First-principles data

With r2SCAN, we obtain for an O atom (bonded to 1 In and 2 Ga; 3.21 Å from the defect) at an O vacancy holding two H (charge 0; as two H on metals; the missing O was bonded to 2 In, 1 Ga and 1 Zn; nearest metals Ga at 1.8 Å, In at 2.2 Å, In at 2.3 Å, Zn at 2.3 Å and In at 3.6 Å) in amorphous InGaZnO4 (cooled at 270 K/ps) (remark: not checked against measurements; a learned potential made the glass; with the core hole its sign may differ) an O 1s binding energy shift in the initial-state approximation, relative to the O mean in the pristine film of 0.09 eV and a defect-induced initial-state shift in the O 1s binding energy of the same atom of 0.00 eV.